DFT results

## Sn [I4/mmm, tetragonal], spin-unpolarized
r2SCAN+rVV10 results
formation energy per atom: 0.12 eV/atom
measured: Sn (gray, Fd-3m): formation enthalpy = -2 kJ/mol (298.15 K)

## CuO [Pbcm, orthorhombic]
r2SCAN+U results
formation energy per atom: -0.78 eV/atom
measured: CuO (C2/c): formation enthalpy = -0.804 eV/atom (298 K)